Computed values

Calculations on ScCrO3 (R3c, no. 161) with r2SCAN+U yield a calculated least direct gap of 3.15 eV. Calculations on Cs2CdS2 (Ibam, no. 72) with HSE06 yield a calculated least direct gap of 3.33 eV.